First-principles data

With r2SCAN+rVV10, we obtain for TaNi₆Sn (P4/mmm) a theoretical energy gap of 0.00 eV.
Calculations on VGeS4 (I41md) with HSE06 yield a theoretical energy gap of 0.00 eV.